Calculated properties

DFT (LDA) gives Ba3Y in Pmm2, #25 a formation energy of 0.18 eV/atom.

optB88-vdW predicts that C4TaTi2V in P2/m, #10 has a formation energy of -0.81 eV/atom.

GAM gives CsGa2LiS4 in I-4, #82 a formation energy of -0.80 eV/atom.

DFT-HSE06 gives Ag2InGaTe4 in I-42m a formation energy of -0.39 eV/atom.

DFT-HSE06 predicts that As2Ni2Sr in P-3m1, #164 has a formation energy of -0.58 eV/atom.

PET-OMAD-S+D3(BJ) (machine-learned potential) predicts that CdHg2MgTe4 in P3m1, #156 has a formation energy of -0.27 eV/atom.

DFT-HSE06 predicts that NaAgCdSiO4 in I-4 has a formation energy of -1.72 eV/atom.

HSE06+D3(BJ) predicts that LiO8 in P-1, #2 has a formation energy of 0.07 eV/atom.

SevenNet-l3i5 (machine-learned potential) predicts that ordered PtSi0.75Ge1.25 in P-43m, #215 has a formation energy of -0.38 eV/atom.

BEEF-vdW predicts that PdNi2Ge4 in R-3m has a formation energy of -0.21 eV/atom.

DFT-PBEsol predicts that MgSrF2 in R-3m has a formation energy of -2.31 eV/atom.

r2SCAN+SOC gives HfIn3Sc2 in P4/mmm, #123 a formation energy of -0.45 eV/atom.